r2SCAN+rVV10 predicts that BaF2(111) grown on BiOF(001) has a work of separation of 0.589 J/m², a shortest distance across of 2.57 Å and an interface dipole of -0.192 eV.
r2SCAN+rVV10 predicts that Cd(0001) grown on Cu2O(111) (remark: this method failed a lab check: work of separation) has a work of separation of 1.31 J/m².
r2SCAN+rVV10 gives BaSe3(100) grown on hexagonal CdS(0001)A a work of separation of 0.826 J/m², a shortest distance across of 2.66 Å and an interface dipole of -0.570 eV.
r2SCAN+rVV10 predicts that Ba3MgNb2O9(0001) grown on CdP2(110) has a work of separation of 0.969 J/m², a shortest distance across of 2.16 Å and an interface dipole of -2.09 eV.
r2SCAN+rVV10 gives Ni(001) on SrO(001) (rock salt structure) (remark: this method failed a lab check: a work of adhesion's change between two substrates) a work of separation of 1.28 J/m², a work of adhesion (at most twice the metal's surface energy) of 1.28 J/m² and a contact angle of 124 degrees.
r2SCAN+rVV10 gives LaMg2(111) grown on LaRu2(111) a work of separation of 2.51 J/m², a shortest distance across of 2.28 Å and a contact potential of 0.307 eV.
r2SCAN+rVV10 gives Fm-3m Pt(100) on Pm-3m YAg(110), fit 4 a work of separation of 4.58 J/m², a shortest distance across of 2.59 Å and a contact potential of 2.44 eV.
r2SCAN+rVV10 predicts that P-3m1 Nd2O3(0001) on Fd-3m Ge(111) has a work of separation of 0.545 J/m², a shortest distance across of 1.90 Å and an interface dipole of -2.45 eV.
r2SCAN+rVV10 gives TiSi2(111) (Fddd) grown on SnO2(110) (remark: this method failed a lab check: work of separation) a work of separation of 1.54 J/m².
r2SCAN+rVV10 predicts that AlGaAs2(001) [zincblende (100)] grown on TiO2(100) (P42/mnm) has a work of separation of 0.392 J/m², a shortest distance across of 1.96 Å and an interface dipole of -0.272 eV.
r2SCAN+rVV10 predicts that Nd(0001) grown on hexagonal La(0001) has a work of separation of 1.77 J/m², a shortest distance across of 3.73 Å and a contact potential of -0.0346 eV.
r2SCAN+rVV10 predicts that ferroelectric orthorhombic ZrO2(100) grown on KF(100) has a work of separation of 0.860 J/m², a shortest distance across of 2.21 Å and an interface dipole of 2.43 eV.
r2SCAN+rVV10 predicts that GaAs(110) grown on orthorhombic BaTiO3(010) has a work of separation of 1.14 J/m², a shortest distance across of 1.97 Å and an interface dipole of 1.65 eV.
r2SCAN+rVV10 gives AlAs(110) grown on PbS(100) a work of separation of 0.488 J/m², a shortest distance across of 2.35 Å and an interface dipole of 1.22 eV.
r2SCAN+rVV10 predicts that fluorite-structured BaF2(111) with a Cr(110) overlayer (remark: this method failed a lab check: a work of adhesion's change between two substrates) has a work of separation of 0.720 J/m², a work of adhesion (at most twice the metal's surface energy) of 0.717 J/m² and a contact angle of 140 degrees.
r2SCAN+rVV10 gives RuTe2(111) grown on CdAs2(100) a work of separation of 1.40 J/m², a shortest distance across of 2.43 Å and an interface dipole of 0.538 eV.